Calculated properties

DFT-r2SCAN run on F8 Zn2 Zr1 [C2/m, #12] finished: volume per atom = 13 Å3/atom
DFT-HSE06 run on Ga2 Hf1 Ti1 [P4/mmm, #123], tungsten dopant on a hafnium site, 1 in 8 finished: substitution energy E_sub = 1.2 eV
r²SCAN+D4 run on NaHg [Cmcm], (001) surface, 5.1 Å film finished: average DOS within approximately ±0.2 eV of the Fermi level = 0.404 states/eV per atom
vdW-DF-cx run on Ca1 Cu4 Zn4 [I4/m, #87], (100) surface, 8.2 Å film (remark: doubtful: it includes the strain energy of another functional's geometry) finished: E_surf = 1.0 J m-2